First-principles data

Q: What does HSE06, with the vacuum from r2SCAN+rVV10 give for a (110)-oriented surface of BeP2Si in I-42d, no. 122?
A: The HSE06-calculated ionization energy (IE) is 6.02 eV and the EA (HSE06) is 4.17 eV.

Q: What does HSE06, with the vacuum from r2SCAN+rVV10 give for a (010)-oriented surface of HNaO in Cmc2_1, no. 36?
A: The HSE06-calculated ionization energy (IE) is 4.94 eV and the EA (HSE06) is -0.51 eV.